Q: What does r²SCAN+rVV10 give for a shorted PbTiO$_3$-based FeCAP (P4mm phase, (001) orientation) with Pt(001) electrodes (21 cation planes thick, ending in TiO2, fcc Pt strained to fit the film, abrupt single-domain model, planes counted from the interface that the polarization points away from) (remark: not checked against measurements)?
A: The DOS at the Fermi level in cation layer 7 is 1.9e-06 per eV per cation, the DOS at the Fermi level in cation layer 8 is 8.4e-08 per eV per cation, the DOS at the Fermi level in cation layer 9 is 1.4e-07 per eV per cation, the DOS at the Fermi level in cation layer 10 is 6.1e-09 per eV per cation, the DOS at the Fermi level in cation layer 11 is 1.7e-07 per eV per cation and the DOS at the Fermi level in cation layer 12 is 3.3e-08 per eV per cation.

Q: What does PBE0-D3(BJ)/SMD//B3LYP-D4 with 12 explicit outer waters give for the aqueous equilibrium [Cu(C6H6O7)(H2O)3] ⇌ [Cu(C6H5O7)(H2O)3]⁻ + H⁺ (ligand, in any protonation state: citrate) (remark: the same calculation in ωB97M-V/SMD missed its lab check; the method's mean absolute error on like measurements is 2.2 log units)?
A: The pK_a at 25 °C is 1.7.

Task: estimate the ωB97M-V//r²SCAN+rVV10 result for the reaction Zn* + ZrCl4(g) → [1 Zr in Zn's place, with 2 Cl adsorbed]* + ZnCl2(g) at a top Zn atom (originally bonded to 3 O) on clean (10$\bar{1}$0) facet of wurtzite-structure ZnO (1.34 nm² surface cell) (remark: not checked against measurements).
Answer: reaction energy of the conversion -3.14 eV

Task: estimate the r²SCAN-D4//ωB97X-D3(BJ) result for the gas-phase dissociation AlBr3(NHMe2) → AlBr3 + HNMe2 (remark: not checked against measurements).
Answer: BDE at 0 K 1.80 eV